HSE06 gives Bi2TeO6 in P21/c a calculated lowest direct bandgap of 3.13 eV and a calculated Eg (with SOC) of 3.01 eV.
HSE06 predicts that CdClF in P4/nmm has a calculated lowest direct bandgap of 4.22 eV, a density ρ of 5.00 g/cm^3 and an energy relative to competing phases of 105 meV/atom.
HSE06 predicts that SnWO3F2 in P1 has a calculated lowest direct bandgap of 3.88 eV.
HSE06 gives AgBaTeF in P4/nmm a calculated lowest direct bandgap of 2.44 eV.